Sr3Cd2P4 (C2/m), (010) facet, 8.6 Å thick layer by PET-OMat-S+D3(BJ) (machine-learned potential) → E_surf 0.98 J/m²
copper(III) oxide (Fdd2), (010) facet, 14.9 Å thick layer by LDA+U → electron affinity 7.12 eV
La2YScO6 (Pm), Ba substituting for La (site 2 of 2), 1 in 8 by GGA-PBEsol → net spin magnetic moment per cell 1 μ_B, largest atomic spin magnetic moment 0.129 μ_B
Ti2MnIn (P4/mmm) by r2SCAN-L → density of states N(E) averaged over approximately E_F ± 0.2 eV 0.460 states/eV per atom, mean magnitude of the group velocity on the Fermi surface 2.437 10⁵ m/s
Bi2O2ClBr (P4mm), Pb-on-Bi substitution (PbBi) (site 2 of 2), site fraction 1/8 by r2SCAN+D3(BJ) → calculated widest DOS gap near the Fermi level E_F 2.222 eV, calculated energy of the lowest unoccupied state relative to the highest occupied state 0.128 eV
SrAg2GaSn (I4mm), neutral Sr vacancy (VSr), 25-atom simulation cell, with respect to the elemental phases by GGA-PBEsol → ΔE_f 3.44 eV
Na2AgTlF6 (R3), Sn-on-Tl substitution (SnTl), site fraction 1/4 by GGA-PBEsol (remark: doubtful) → calculated widest DOS gap near the Fermi level E_F 0.942 eV
HgSnBi2 (Fm-3m), (110) facet, 10.8 Å thick layer by HISS+SOC (remark: doubtful) → density of states N(E) averaged over approximately E_F ± 0.2 eV 0.356 states/eV per atom
Ge2SiC (Pm) by PBEsol+D3(BJ) → density of states N(E) averaged over approximately E_F ± 0.4 eV 0.091 states/eV per atom
RhMnSe4 (P2/m), two-dimensional structure, 2-layer by HSE06 (remark: doubtful: this k-mesh is coarse for a metal) → work function φ 5.85 eV
ilmenite nickel titanate, Mo-on-Ni substitution (MoNi), site fraction 1/8 by GGA-PBEsol (remark: not the ground state; doubtful: the moment doesn't fit the electron count, so bands are partly filled on this k-mesh) → net spin magnetic moment per cell 14.82 μ_B, largest atomic spin magnetic moment 1.430 μ_B
GaAsS3Se (P1), neutral Ga vacancy (VGa), 36-atom simulation cell, with respect to the elemental phases by PET-OMat-S (machine-learned potential) → ΔE_f 2.60 eV
Sr2Bi3 (Pnna), neutral O in an interstitial position (O_{i}), 40-atom simulation cell, Bi-rich chemical potentials by LDA (remark: doubtful: it includes the strain energy of another functional's geometry) → ΔE_f -3.15 eV
La2Ni2Zn (Immm), (100) facet, 4.3 Å thick layer by HSE12s+SOC → density of states N(E) averaged over approximately E_F ± 0.2 eV 1.027 states/eV per atom
In4SnO8 (C2/m), neutral O vacancy (VO) (next to 4 In), 26-atom simulation cell, with respect to the elemental phases by optB88-vdW → ΔE_f 3.83 eV
InGa4AlSb6 (Pm), neutral Ga-on-Sb antisite (site 5 of 6), 24-atom cell, from the pure elements by r²SCAN → ΔE_f 1.31 eV
K5Rb3Th2Se8 (P1) by HSE06 → volumetric mass density 3.698 g/cm^3, nearest-neighbor distance averaged over all atoms 3.064 Å, lattice constant a 8.229 Å, unit cell dimension b 9.074 Å, c 10.17 Å, mean nearest-neighbour (NN) distance of potassium for a coordination number of 4 3.272 Å
Sn3Si2 (Cm), neutral Sn vacancy (VSn) (site 1 of 6), 30-atom host supercell by LDA → density of states N(E) averaged over approximately E_F ± 0.4 eV 0.228 states/eV per atom
cadmium iodide, neutral Cd vacancy (VCd) in a sheet, 36-atom host supercell by r²SCAN → calculated widest DOS gap near the Fermi level E_F 2.836 eV, calculated energy of the lowest unoccupied state relative to the highest occupied state 0.032 eV
SrPt2ZnGe (I-4m2), (100) surface, 4.3 Å film by GGA-PBEsol (remark: doubtful) → work function φ 3.56 eV
RuCu (P-6m2), (11-20) facet, 5.2 Å thick layer by SOGGA (remark: doubtful: it includes the strain energy of another functional's geometry) → E_surf 2.61 J/m²
GaAl2C (P63/mmc), Sn-on-Al substitution (SnAl), site fraction 1/36 by r2SCAN+D3(BJ) (remark: doubtful) → energy of substitution 1.77 eV
CaAg3Ga3 (P21/m), (010) facet, 6.5 Å thick layer by HSE06 (remark: doubtful: it includes the strain energy of another functional's geometry) → E_surf 0.77 J/m²
CdAl2S3Se (P1), neutral S-on-Se antisite, 35-atom cell, from the pure elements by MACE-MPA-0 (machine-learned potential) → ΔE_f -0.31 eV